alpha-NbO2 [I41/a] was studied in r²SCAN, where its density equals 5.88 g/cm^3, its energy relative to the most stable decomposition products equals -20 meV atom⁻¹ and its crystal binding energy relative to isolated atoms equals 6.83 eV atom⁻¹. When it is measured, the density is 5.9 g/cm³ (X-ray) and the cohesive energy is 6.9272 eV per atom (tetragonal, 0 K).
TiSeI [P2₁/m] was studied in r2SCAN+rVV10, where its density equals 5.19 g/cm^3, its energy relative to the most stable decomposition products equals 20 meV atom⁻¹ and its crystal binding energy relative to isolated atoms equals 4.19 eV atom⁻¹.
ZrTbO₃Cl [C2/m] was studied in r²SCAN, where its density equals 5.56 g/cm^3 and its energy relative to the most stable decomposition products equals 28 meV atom⁻¹.
Ge2Se3 [R-3m] was studied in HSE06+D3, where its density equals 6.08 g/cm^3 and its energy relative to the most stable decomposition products equals 68 meV atom⁻¹.
Within r2SCAN+rVV10, AgSr₆Ba₂ [Fm3̄m] is found to have a density of 3.10 g/cm^3, an energy relative to the most stable decomposition products of 27 meV atom⁻¹, a crystal binding energy relative to isolated atoms of 2.19 eV atom⁻¹ and a density of states at the Fermi energy of 1.08 per eV per atom.
Within r2SCAN+rVV10, BiTi₅ [Cmmm] is found to have a density of 6.76 g/cm^3, an energy relative to the most stable decomposition products of 21 meV atom⁻¹, a crystal binding energy relative to isolated atoms of 4.64 eV atom⁻¹ and a density of states at the Fermi energy of 0.84 per eV per atom.
cubic Laves phase Ni₂Ca was studied in r²SCAN, where its density equals 5.80 g/cm^3, its energy relative to the most stable decomposition products equals -4 meV atom⁻¹, its crystal binding energy relative to isolated atoms equals 3.92 eV atom⁻¹ and its density of states at the Fermi energy equals 0.74 per eV per atom.
In2AlSb3 [I-4m2] was studied in r2SCAN+rVV10, where its density equals 5.26 g/cm^3, its energy relative to the most stable decomposition products equals 8 meV atom⁻¹ and its crystal binding energy relative to isolated atoms equals 3.11 eV atom⁻¹.
Al₇Pd₄La₃ [C2/m] was studied in r2SCAN+rVV10, where its density equals 6.23 g/cm^3, its energy relative to the most stable decomposition products equals 49 meV atom⁻¹, its crystal binding energy relative to isolated atoms equals 4.82 eV atom⁻¹ and its density of states at the Fermi energy equals 0.44 per eV per atom.
WNb₃ [Fm3̄m] was studied in r2SCAN+rVV10, where its density equals 11.16 g/cm^3, its energy relative to the most stable decomposition products equals 10 meV atom⁻¹, its crystal binding energy relative to isolated atoms equals 7.20 eV atom⁻¹ and its density of states at the Fermi energy equals 1.05 per eV per atom.
Cr₁₅Ta₁₆O₈₈S [R3m] was studied in r2SCAN+rVV10, where its density equals 5.08 g/cm^3, its energy relative to the most stable decomposition products equals 1 meV atom⁻¹ and its crystal binding energy relative to isolated atoms equals 6.06 eV atom⁻¹.
Al₂Ga₂ZrC₄ [P3̄m1] was studied in r²SCAN, where its density equals 5.05 g/cm^3, its energy relative to the most stable decomposition products equals 207 meV atom⁻¹, its crystal binding energy relative to isolated atoms equals 5.57 eV atom⁻¹ and its density of states at the Fermi energy equals 0.10 per eV per atom.
Within r2SCAN+U+rVV10, MgMnO3 [R-3] is found to have a density of 4.40 g/cm^3 and an energy relative to the most stable decomposition products of -11 meV atom⁻¹.
Within r2SCAN+rVV10, In₂IrNd [Cmcm] is found to have a density of 10.47 g/cm^3, an energy relative to the most stable decomposition products of -12 meV atom⁻¹ and a density of states at the Fermi energy of 0.61 per eV per atom.
Within r²SCAN, Pb16FeZr15O48 [P1] is found to have a density of 7.94 g/cm^3, an energy relative to the most stable decomposition products of 44 meV atom⁻¹ and a crystal binding energy relative to isolated atoms of 6.01 eV atom⁻¹.
MnGe₂Te₄ [R3̄m] was studied in r2SCAN+rVV10, where its density equals 6.20 g/cm^3, its energy relative to the most stable decomposition products equals 4 meV atom⁻¹, its crystal binding energy relative to isolated atoms equals 3.28 eV atom⁻¹ and its density of states at the Fermi energy equals 0.31 per eV per atom.